{"compound": "amorphous InGaZnO4", "system": "O atom (bonded to 1 In and 2 Ga at 1.85 to 2.10 Å) (the higher in coupling of 2 such), quenched structure 2, no defects", "method": "r²SCAN", "remark": "such values missed their lab check; a learned potential made the glass", "nuclear quadrupole coupling constant C_Q of ¹⁷O [MHz]": 5.18, "η (EFG)": 0.25}